Computed values

| Formula | Space group | System | Functional | Adsorption energy of CO by HSE06 [eV] |
|---|---|---|---|---|
| Ge4LuZr5 (100) surface | No. 83 | - | the study of adsorption in HSE06 (starting from r2SCAN's structures) | -2.877 |
| InN3Sc4 (0001) surface | No. 194 | - | the study of adsorption in HSE06 (starting from r2SCAN's structures) | -2.82 |
| In2MgTe4 (110) surface | No. 82 | - | the study of adsorption in HSE06 (starting from r2SCAN+rVV10's structures) | -0.38 |
| BeCu2SnTe4 (100) surface | No. 82 | slab: large | the study of adsorption in HSE06 (starting from r2SCAN's structures) | -0.51 |
| C4CuN4Pt (001) surface | No. 63 | - | the study of adsorption in HSE06 (starting from r2SCAN+rVV10's structures) | 0.00 |
| B2GeMo5 (112) surface | No. 140 | - | the study of adsorption in HSE06 (starting from r2SCAN's structures) | -2.62 |
| HfPt2Zn (001) surface | No. 59 | - | the study of adsorption in HSE06 (starting from r2SCAN's structures) | -0.955 |
| Cl6RbU (11-20) surface | No. 148 | - | the study of adsorption in HSE06 (starting from r2SCAN+rVV10's structures) | -0.01 |